Computed values

With r2SCAN+U, we obtain for Cu3Mg4Fe3Sb2O15 (P-62m) (remark: the magnetic order is undecided) a magnetic moment per atom of 0.19 μB per atom.